Calculated properties

V5Mo2 (space group I4/mmm) (at 10 GPa) was studied in r2SCAN, where its a-axis length equals 2.994 Å, its c-axis lattice parameter equals 20.73 Å, its crystal density equals 7.980 g/cm3, its mean distance to the closest neighbouring atom equals 2.576 Å, its smallest first-neighbour distance of molybdenum equals 2.591 Å and its maximum first-shell bond length around molybdenum equals 2.607 Å.